Computed values

hybrid DFT (HSE06) run on H interstitial near the SiO2–Ge(001) interface, 1.0 Å into the amorphous SiO2 from interface 2, bonded to 1 O at charge +1, bonded to 1 O at charge -1 (remark: one site in one model; the H stays a proton, with its electrons on the stack's own atoms; this method missed its lab check) finished: isotropic Ge-73 hyperfine coupling of the atom with the most spin (charge state 0) = -214.6 MHz
hybrid DFT (HSE06) run on a Ge dangling bond (backed by two Ge and one Si) with N in place of the Ge near the interface of SiO2 on relaxed Si0.25Ge0.75(001), 0.5 Å into the Si0.25Ge0.75 from interface 2 (remark: one site in one model; this method missed its lab check) finished: isotropic Ge-73 hyperfine coupling of the atom with the most spin (charge state -1) = -222.9 MHz
hybrid DFT (HSE06) run on a Si vacancy near the interface of SiO2 on Si0.5Ge0.5(001) strained to Si, 0.6 Å into the amorphous SiO2 from interface 1, at a site bonded to 1 Ge + 2 O + 1 Si (remark: one site in one model; its rebonding leaves an atom further out short of a bond; this method missed its lab check) finished: isotropic Ge-73 hyperfine coupling of the atom with the most spin (charge state -1) = -149.5 MHz
hybrid DFT (HSE06) run on near-interface Ge dangling bond (Ge_3 back-bonds) with added F, nitrided GeO2 on Ge(001), 0.9 Å into the Ge from interface 2 (remark: one site in one model; the defect moves or rebonds away from this site; this method missed its lab check) finished: isotropic Ge-73 hyperfine coupling of the atom with the most spin (charge state -1) = -128.8 MHz